First-principles data

formula, symmetry, case, theory, remark, result
monoclinic ZrO2, "P2_1/c, No. 14", "Mg on the Zr site paired with Nb on the Zr site, in its lowest form at each charge", DFT-HSE06, not checked against measurements, "lowest principal value of the elastic dipole (positive if it expands the crystal) (charge -1, Fermi level at the valence band top) -8.5 eV; middle principal value of the elastic dipole (positive if it expands the crystal) (charge -1, Fermi level at the valence band top) -5.8 eV; highest principal value of the elastic dipole (positive if it expands the crystal) (charge -1, Fermi level at the valence band top) -3.2 eV"
theta-Al2O3, -, "Mg on the Al site paired with an O vacancy, in its lowest form at each charge", DD-r2SCAN, not checked against measurements, "lowest principal value of the elastic dipole (positive if it expands the crystal) (charge -1, Fermi level at the valence band top) 1.1 eV; middle principal value of the elastic dipole (positive if it expands the crystal) (charge -1, Fermi level at the valence band top) 4.1 eV; highest principal value of the elastic dipole (positive if it expands the crystal) (charge -1, Fermi level at the valence band top) 4.9 eV"
ordered Hf0.5Zr0.5O2, "Pc, No. 7", "La on the Zr site paired with Ta on the Hf site, an ordered alloy, in its lowest form at each charge", DD-r2SCAN, the supercell may bias an open shell's anisotropy; not checked against measurements, "lowest principal value of the elastic dipole (positive if it expands the crystal) (charge -1, Fermi level at the valence band top) 11.8 eV; middle principal value of the elastic dipole (positive if it expands the crystal) (charge -1, Fermi level at the valence band top) 18.3 eV; highest principal value of the elastic dipole (positive if it expands the crystal) (charge -1, Fermi level at the valence band top) 23.3 eV"
hexagonal La2O3, P-3m1, "Ge on La's site next to Si on La's site, in its lowest form at each charge", DFT-r2SCAN, not checked against measurements, lowest principal value of the elastic dipole (positive if it expands the crystal) (charge 0) -20.4 eV; middle principal value of the elastic dipole (positive if it expands the crystal) (charge 0) -15.0 eV; highest principal value of the elastic dipole (positive if it expands the crystal) (charge 0) 1.3 eV
zinc-blende InP, F-43m, "Be on In's site next to N on P's site, in its lowest form at each charge", DD-r2SCAN, -, "lowest principal value of the elastic dipole (positive if it expands the crystal) (charge +2, Fermi level at the valence band top) 2.9 eV; middle principal value of the elastic dipole (positive if it expands the crystal) (charge +2, Fermi level at the valence band top) 6.3 eV; highest principal value of the elastic dipole (positive if it expands the crystal) (charge +2, Fermi level at the valence band top) 10.7 eV"
periclase (MgO), -, "Ga on the Mg site paired with Li on the Mg site, in its lowest form at each charge", DD-r2SCAN, the supercell may bias an open shell's anisotropy; not checked against measurements, "lowest principal value of the elastic dipole (positive if it expands the crystal) (charge +1, Fermi level at the valence band top) -1.1 eV; middle principal value of the elastic dipole (positive if it expands the crystal) (charge +1, Fermi level at the valence band top) -0.7 eV; highest principal value of the elastic dipole (positive if it expands the crystal) (charge +1, Fermi level at the valence band top) 0.6 eV"
zincblende ZnS, -, "interstitial Ga, in the lowest form on its migration path", DFT-r2SCAN, a rival form or path lies close; not checked against measurements, "lowest principal value of the elastic dipole (positive if it expands the crystal) (charge +3, Fermi level at the valence band top) 14.8 eV; middle principal value of the elastic dipole (positive if it expands the crystal) (charge +3, Fermi level at the valence band top) 14.8 eV; highest principal value of the elastic dipole (positive if it expands the crystal) (charge +3, Fermi level at the valence band top) 15.1 eV"
tetragonal rutile SnO2, -, "Nb on the Sn site paired with Zn on the Sn site, in its lowest form at each charge", HSEsol, not checked against measurements, "lowest principal value of the elastic dipole (positive if it expands the crystal) (charge -1, Fermi level at the valence band top) -3.3 eV; middle principal value of the elastic dipole (positive if it expands the crystal) (charge -1, Fermi level at the valence band top) -2.2 eV; highest principal value of the elastic dipole (positive if it expands the crystal) (charge -1, Fermi level at the valence band top) 2.2 eV"
monoclinic HfO2, P21/c, "N on O's site next to S on O's site, in its lowest form at each charge", DFT-HSE06, not checked against measurements, "lowest principal value of the elastic dipole (positive if it expands the crystal) (charge +1, Fermi level at the valence band top) 4.1 eV; middle principal value of the elastic dipole (positive if it expands the crystal) (charge +1, Fermi level at the valence band top) 11.2 eV; highest principal value of the elastic dipole (positive if it expands the crystal) (charge +1, Fermi level at the valence band top) 19.8 eV"
3C-GaP, -, "Pt on the Ga site, in its lowest form at each charge", DFT-HSE06, the spin is unsure; not checked against measurements, "lowest principal value of the elastic dipole (positive if it expands the crystal) (charge +1, Fermi level at the valence band top) -4.5 eV; middle principal value of the elastic dipole (positive if it expands the crystal) (charge +1, Fermi level at the valence band top) -4.5 eV; highest principal value of the elastic dipole (positive if it expands the crystal) (charge +1, Fermi level at the valence band top) 6.1 eV"
ZnTe, F-43m, "P on Te's site next to a vacancy of Zn, in its lowest form at each charge", DFT-r2SCAN, the pair may not be bound; not checked against measurements, "lowest principal value of the elastic dipole (positive if it expands the crystal) (charge -3, Fermi level at the valence band top) -10.0 eV; middle principal value of the elastic dipole (positive if it expands the crystal) (charge -3, Fermi level at the valence band top) -10.0 eV; highest principal value of the elastic dipole (positive if it expands the crystal) (charge -3, Fermi level at the valence band top) -8.8 eV"
c-In2O3, -, "Zr on the In site paired with an In vacancy, in its lowest form at each charge", DFT-HSE06, not checked against measurements, "lowest principal value of the elastic dipole (positive if it expands the crystal) (charge -2, Fermi level at the valence band top) 3.9 eV; middle principal value of the elastic dipole (positive if it expands the crystal) (charge -2, Fermi level at the valence band top) 5.0 eV; highest principal value of the elastic dipole (positive if it expands the crystal) (charge -2, Fermi level at the valence band top) 9.4 eV"